Simulation summary

1. scandium zirconium nitride Sc5Zr5N4 in P-3m1, (10-16) face: r²SCAN γ_surf 1.48 J/m^2
2. Pd(SeO3)2 in P2_1/c: G₀W₀@r2SCAN, before the exciton computed G₀W₀ quasiparticle gap (excitonic effects neglected) 3.03 eV
3. lithium magnesium telluride Li6MgTe4 in P-4m2, (201) face: r²SCAN γ_surf 0.39 J/m^2
4. Sn(PO4)(OH)·H2O in P2_1/c: r²SCAN volume per atom 10.8 Å3/atom